Calculated properties

HSEsol gives C substituting for N in Sr4N2BrI (R-3m) (1 in 8) (remark: doubtful: differences from other cells or methods may come from unequal k-meshes, smearings or other settings) a maximum site-projected spin moment of 0.648 Bohr magnetons. TASK predicts that an Ag atom occupying a Sr lattice site in SrSnO$_3$ (R$\bar{3}$c) (25% Ag doping) (remark: doubtful: the cells may differ in a second way, such as a distortion that only some of them made, so their differences needn't come from the stated change) has a maximum site-projected spin moment of 0.365 Bohr magnetons. EV93 gives FeSeO$_4$(100) surface (Pmn2$_1$) (11.9-Å-thick slab) (remark: not the ground state) a maximum site-projected spin moment of 3.643 Bohr magnetons. GAM gives K$_2$H$_6$CoP$_2$O$_8$ (C2/m) a maximum site-projected spin moment of 2.651 Bohr magnetons. HSEsol gives Mn$_2$HfWO$_8$(010) surface (Cmmm) (3.5-Å-thick slab) (remark: not the ground state) a maximum site-projected spin moment of 3.485 Bohr magnetons. TASK gives Mg$_2$FeTaO$_6$ (R3) (remark: not the ground state) a maximum site-projected spin moment of 4.226 Bohr magnetons. HSE06 hybrid DFT gives a (11$\bar{2}$0)-oriented film of LiCeCu$_2$P$_2$ (~8 Å thick) a maximum site-projected spin moment of 0.975 Bohr magnetons. HSE06 hybrid DFT gives Ti$_2$TaVO$_8$ (Imm2) a maximum site-projected spin moment of 1.646 Bohr magnetons. GGA-PBEsol predicts that LiSrCuF$_6$ (P312) has a maximum site-projected spin moment of 1.128 Bohr magnetons. r2SCAN+rVV10 predicts that double perovskite Sr$_2$CoOsO$_6$(100) surface (I4/m) (11.0-Å-thick slab) has a maximum site-projected spin moment of 2.749 Bohr magnetons. r2SCAN meta-GGA predicts that a neutral Si self-interstitial in LaSi$_2$TaO$_8$ (I$\bar{4}$) (24 atoms/cell) (remark: doubtful) has a maximum site-projected spin moment of 0.500 Bohr magnetons. vdW-DF2 predicts that KFeMo$_2$O$_8$(10$\bar{1}$0) surface (P$\bar{3}$m1) (14.8-Å-thick slab) has a maximum site-projected spin moment of 1.295 Bohr magnetons.